bare anatase TiO2(101) surface, reaction Ti(dmae)2* + Hdmae(g) → Ti(dmae)3* + H* (on O) (dmae = 2-dimethylaminoethoxide) at a top Ti atom (originally bonded to 5 O), simulation cell with a 1.55 nm² cross-section parallel to the surface
functional: rev-vdW-DF2//r²SCAN+rVV10
remark: not checked against measurements; a state may be metastable; crowded by its periodic images
ligand-uptake reaction energy: -0.32 eV

β-ZrF4(100) plus one ZrF4 formula unit, reaction Zr* + F* + CF3COOH(g) → Zr(CF3COO)* + HF(g) at the added Zr atom (originally bonded to 6 F), simulation cell with a 1.54 nm² cross-section parallel to the surface
functional: ωB97M-V//r²SCAN+rVV10
remark: not checked against measurements
ligand-uptake reaction energy: -0.45 eV

fluorinated monoclinic HfO2(-111) surface at a F coverage of 18.3 nm⁻², reaction Hf* + F* + CF3COOH(g) → Hf(CF3COO)* + HF(g) at a top Hf atom (originally bonded to 6 F; already out on the surface, 6.3 Å from its lattice site), 1.31 nm² supercell with the surface rebuilt
functional: r²SCAN+rVV10
remark: not checked against measurements; the surface has many rebuilt forms, and lower ones may exist; the surface is metastable, as it has a lower form
ligand-uptake reaction energy: -0.38 eV

surface-fluorinated bixbyite Y2O3(111) (F coverage: 3.1 atoms/nm²), reaction Y* + F* + HNMe2(g) → Y(NMe2)* + HF(g) at a top Y atom (originally bonded to 3 O and 3 F), simulation cell with a 1.94 nm² cross-section parallel to the surface
functional: HSE06-D3(BJ)//r²SCAN+rVV10
remark: not checked against measurements
ligand-uptake reaction energy: 1.88 eV

ScF3(100) surface at a six-coordinate site, reaction ScI2* + F* + HI(g) → ScI3* + HF(g) at a top Sc atom (originally bonded to 6 F), simulation cell with a 1.62 nm² cross-section parallel to the surface
functional: HSE06-D3(BJ)//r²SCAN+rVV10
remark: not checked against measurements; a state may be metastable
ligand-uptake reaction energy: 0.88 eV

MnCl2(10-14) facet, reaction Mn(NH2)* + Cl* + NH3(g) → Mn(NH2)2* + HCl(g) at a top Mn atom (originally bonded to 5 Cl), simulation cell with a 1.58 nm² cross-section parallel to the surface
functional: rev-vdW-DF2//r²SCAN+rVV10
remark: not checked against measurements
ligand-uptake reaction energy: 0.96 eV

FeF3(01-12) at its fivefold site, reaction FeCl* + F* + SiCl4(g) → FeCl2* + SiFCl3(g) at a top Fe atom (originally bonded to 5 F), 1.33 nm² cell
functional: ωB97M-V//r²SCAN+rVV10
remark: not checked against measurements; a state may be metastable
ligand-uptake reaction energy: -0.35 eV

ZnF2(110) facet, reaction Zn(NMe3)* + NMe3(g) → Zn(NMe3)2* at a top Zn atom (originally bonded to 5 F), simulation cell with a 1.65 nm² cross-section parallel to the surface
functional: r²SCAN+rVV10
remark: not checked against measurements; a state may be metastable
ligand-uptake reaction energy: 0.34 eV

LaCl3(10-10) facet, reaction La(CH3COO)* + Cl* + CH3COOH(g) → La(CH3COO)2* + HCl(g) at a top La atom (originally bonded to 8 Cl), simulation cell with a 1.96 nm² cross-section parallel to the surface
functional: RPBE//r²SCAN+rVV10
remark: not checked against measurements
ligand-uptake reaction energy: 0.18 eV

bare bixbyite In2O3(111) surface, reaction In* + CH3OH(g) → In(OCH3)* + H* (on O) at a top In atom (originally bonded to 5 O), simulation cell with a 1.78 nm² cross-section parallel to the surface
functional: RPBE//r²SCAN+rVV10
remark: not checked against measurements; a state may be metastable
ligand-uptake reaction energy: -0.77 eV

(111) face of β-PbF2, reaction PbCl* + F* + SiCl4(g) → PbCl2* + SiFCl3(g) at a top Pb atom (originally bonded to 7 F), simulation cell with a 1.35 nm² cross-section parallel to the surface
functional: rev-vdW-DF2//r²SCAN+rVV10
remark: not checked against measurements; may include a rearrangement of the surface
ligand-uptake reaction energy: -0.78 eV

HfF4(100) with one added HfF4 unit, reaction HfH* + F* + H2(g) → HfH2* + HF(g) at the added Hf atom (originally bonded to 6 F), 1.52 nm² cell
functional: rev-vdW-DF2//r²SCAN+rVV10
remark: not checked against measurements
ligand-uptake reaction energy: 2.01 eV

GaF3(01-12) with one added GaF3 unit, reaction Ga(C2H5)2* + F* + Zn(C2H5)2(g) → Ga(C2H5)3* + ZnF(C2H5)(g) at the added Ga atom (originally bonded to 6 F), 2.01 nm² cell
functional: RPBE//r²SCAN+rVV10
remark: not checked against measurements; a state may be metastable
ligand-uptake reaction energy: 0.84 eV